DFT results

clean C54-TiSi2(001), full inhibitor layer of aniline (bound by aniline → C6H6N* + H*), 1.57 nm² periodic slab, molecular surface concentration 4.5 nm⁻²
functional: r2SCAN+rVV10
remark: the full layer is bonded otherwise than a lone molecule; the slab has a lower form
average length of the N–Ti bonds anchoring the molecules to the surface: 1.97 Å
average Bader partial charge of the largest surface-bound fragment of a molecule: -0.48 e
shift in the slab cell's dipole moment on inhibitor coverage, relative to the uninhibited surface (positive end towards vacuum counted as positive): -0.07 e Å